compound; space group; case; theory; remark; result
gaseous CH3OCH2CH2O; -; -; ωB97M-V//ωB97X-D3(BJ); not checked against measurements; adiabatic ionization potential (cation consists of loosely bound fragments) 5.69 eV
amorphous InGaZnO4; -; "O atom (bonded to 1 In, 1 Ga and 1 Zn; 3.51 Å from the defect) at an O vacancy holding one H (charge -1; as H on metal; the missing O was bonded to 3 In; nearest metals In at 1.9 Å, In at 2.0 Å, In at 2.2 Å, Zn at 3.0 Å and In at 3.1 Å)"; r2SCAN; "such values missed their lab check; a learned potential made the glass; it may ionize in a larger cell; metals trap two of the electrons, and in HSE06 such forms are almost never as stable as charge +1"; "¹⁷O NMR quadrupolar coupling parameter C_Q 4.53 MHz; quadrupolar asymmetry parameter ηQ 0.84"
Ru(tmm)(CO)3 adsorbed on Ru(10-15); -; tmm: trimethylenemethane; rev-vdW-DF2; this method missed its lab check; "ΔE_ads (negative for stable adsorption) -4.77 eV; formation energy relative to Ru(s), CH4(g), H2O(g) and H2(g) 5.50 eV"
polar o-HfO2 with 6.25% of the cations replaced by Fe and 1.56% of the O sites left vacant as compensation; -; σ = 0, Hf30Fe2O63 SQS (one configuration), monodomain, direction 1 = longest axis, direction 3 = +P defined from the fluorite structure; PBEsol; not checked against measurements; "piezoelectric coefficient d33 -2.4 pm/V; piezoelectric coefficient d31 -5.3 pm/V; piezoelectric coefficient d32 -2.3 pm/V; piezoelectric coefficient d15 -4.4 pm/V; piezoelectric coefficient d24 7.4 pm/V; d33,f piezo coefficient of a clamped thin film (c-axis direction) -4.49 pm/V"
clean W(110); -; "reaction HfCp(NMe2)3 → C11H22HfN3* + H* (by C-H scission; HfCp(NMe2)3 = (cyclopentadienyl)tris(dimethylamido)hafnium) at a full inhibitor layer of 1,2,4-triazole (bound by triazole → C2H3N3*; 2.7 per nm²), less one molecule per cell,, at a gas pressure of 10 Pa, in a 1.48 nm² simulation cell"; transition-state theory on rev-vdW-DF2//r2SCAN+rVV10; "not checked against measurements; with estimated vibrations"; "log10 of net reaction events per site per second at 150 °C, disregarding competing reactions 4.1; log10 of net reaction events per site per second at 250 °C, disregarding competing reactions 4.1; log10 of net reaction events per site per second at 350 °C, disregarding competing reactions 4.0"
*SiH3Cl → *SiH2Cl + *H on the Co/Si-terminated CoSi(100) facet; -; -; harmonic transition-state theory on optB88-vdW//rev-vdW-DF2; "the same calculation in rev-vdW-DF2 missed its lab check on barriers; it probably has a faster way to split"; "log10 of the forward rate constant in s⁻¹ at 200 °C 10.0; log10 of the forward rate constant in s⁻¹ at 300 °C 10.6; log10 of the forward rate constant in s⁻¹ at 400 °C 11.0; base-10 logarithm of the per-site reverse rate constant in s⁻¹ at 300 °C and unit coverages 10.2; log10 of the reaction probability per incident gas molecule at 300 °C 0.0"
amorphous indium gallium zinc oxide with an atomic ratio of In:Ga:Zn = 1:3:6; -; "Zn atom (bonded to 5 O; 3.31 Å from the defect) at an O vacancy (charge 0; the missing O was bonded to 1 In, 1 Ga and 1 Zn; nearest metals Ga at 1.7 Å, In at 1.8 Å, Zn at 2.5 Å, Zn at 3.3 Å and Zn at 3.5 Å)"; r2SCAN; "not checked against measurements; a learned potential made the glass; with the core hole its sign may differ"; "Zn 1s binding energy shift without final-state effects, relative to the Zn average in the defect-free film -0.01 eV; change in the atom's initial-state Zn 1s binding energy on introducing the defect -0.11 eV"
hexagonal AlN; #186; WZ structure, constant hydrostatic P = 8 GPa, tension ∥ [2-1-10], other σij relaxed, σ and ε referenced to the hydrostatic state at P; r2SCAN; -; "strain perpendicular to both the pulling direction and [0001] at 1% axial extension -0.3 %; strain perpendicular to both the pulling direction and [0001] at 2.5% axial extension -0.8 %; strain perpendicular to both the pulling direction and [0001] at 5% axial extension -1.7 %; strain perpendicular to both the pulling direction and [0001] at 7.5% axial extension -2.6 %; strain perpendicular to both the pulling direction and [0001] at 10% axial extension -3.6 %; strain perpendicular to both the pulling direction and [0001] at 12.5% axial extension -4.7 %"
tBuCOOH adsorbed on amorphous SiO2 with 4.1 F per nm²; -; adsorbed without dissociation, 0.69/nm²; HSE06-D3//r2SCAN+rVV10; "not checked against measurements; one small patch, and a learned potential made the glass; the surface is metastable, as it has a lower form"; binding energy to the surface (negative if bound) -0.64 eV
polar orthorhombic (Pca21) HfO2 with Mo on 12.5% of the cation sites and compensating vacancies on 6.25% of the cation sites; -; stress-free, one quasi-random Hf26Mo4O64 cell, single domain, axis 1 the long one and 3 along the polarization as counted from fluorite; r2SCAN+rVV10; "not checked against measurements; functionals disagree widely"; piezoelectric coefficient e33 -1.87 C m⁻²
the intermediate in the aqueous cleavage of the Si-O bond of Si(OH)2-O in the ring Si(OH)2O(Si(OH)2O)2 (a cluster model of strained SiO2) by water; -; "3 further explicit waters, in pure water, associative path; at this point: adduct"; ωB97M-V/SMD//B3LYP-D4; -; "WBI of the Si–O bond to the leaving group 0.62; net atomic charge of the silicon centre from intrinsic atomic orbitals 1.87 e; partial charge on the leaving oxygen from intrinsic atomic orbital analysis -1.02 e"
reactant-side complex on the gas-phase abstraction pathway from RuOF4 + H to RuOF3 + HF; -; spin-1/2 state; PBE0-D3(BJ)//ωB97X-D3(BJ); not checked against measurements; H(298 K) − ΣH(free reactants, 298 K) 0.4 kJ mol⁻¹